Simulation summary

crystal; space group; theory; remark; heat of formation [eV per atom]
LaGaF6; Fm-3m, #225; rSCAN; doubtful: it includes the strain energy of another functional's geometry; -3.62
LaPtNiSn; R3m, #160; r2SCAN+rVV10; -; -0.73
Fr2LuAgBr6; Fm-3m, #225; r2SCAN+SOC; -; -1.89
MgCd2Nd; Fm-3m, #225; DFT (r2SCAN); -; -0.33
HfPd2Al; P63/mmc, #194; GAM; -; -0.49
Mg2SnO4; Pbam; SOGGA; -; -2.30
SrAgIn2Sn; I4mm, #107; SevenNet-0 (machine-learned potential); -; -0.37
ZnAlGaSe3Te; P1; DFT (r2SCAN); -; -0.78
Ba3GeO5; P-43m, #215; mBEEF; -; -2.76
Au2GeS3; Cc, #9; DFT-PBEsol; -; -0.08
Mg2CdZnO4; P-4m2, #115; WC; doubtful: it includes the strain energy of another functional's geometry; -1.93
MgGeAsP; I212121, #24; r2SCAN-L; -; -0.36